Computed values

Sb-121 Moessbauer spectrometry of MnSb4Se7 (space group Cm) was studied in r2SCAN+rVV10, where its mean isomer shift against InSb equals -6.44 mm/s.

Within DFT (r2SCAN), the 121Sb Mössbauer spectrum of Zr4Ti2C3Sb3 (space group C2/c) is found to have a mean isomer shift against InSb of 0.15 mm/s.

Sb-121 Moessbauer spectrometry of CuNi4Sb3Y2 (space group P-4m2) was studied in DFT (r2SCAN), where its mean isomer shift against InSb equals 2.57 mm/s.

Within DFT (r2SCAN), Sb-121 Moessbauer spectrometry of Co3F6O6Sb4 (space group R3) is found to have a mean isomer shift against InSb of -4.78 mm/s.

Sb-121 Moessbauer spectrometry of Ru3Sb2Zr2 (space group R3m) was studied in DFT (r2SCAN), where its mean isomer shift against InSb equals 2.86 mm/s.

Sb-121 Moessbauer spectrometry of K2Sb2Se3Te (space group P1) was studied in r2SCAN+rVV10, where its mean isomer shift against InSb equals -4.51 mm/s.

Within r2SCAN+rVV10, Sb-121 Moessbauer spectrometry of BaPtSb2 (space group Cmcm) is found to have a mean isomer shift against InSb of -0.35 mm/s.

Within DFT (r2SCAN), Sb-121 Moessbauer spectrometry of NiPd4Sb3Sr2 (space group P-4m2) is found to have a mean isomer shift against InSb of 1.41 mm/s.

Sb-121 Moessbauer spectrometry of HfSb2 (space group P4/nmm) was studied in DFT (r2SCAN), where its mean isomer shift against InSb equals -0.13 mm/s.

The 121Sb Mössbauer spectrum of RuZnSb6 (space group C2/m) was studied in r2SCAN+rVV10, where its mean isomer shift against InSb equals -1.10 mm/s.

Within r2SCAN+rVV10, Sb-121 Moessbauer spectrometry of AuLaSb2 (space group I4/mmm) is found to have a mean isomer shift against InSb of -0.37 mm/s.

Sb-121 Moessbauer spectrometry of Ba8ClSb5 (space group I-4) was studied in r2SCAN+rVV10, where its mean isomer shift against InSb equals 1.18 mm/s.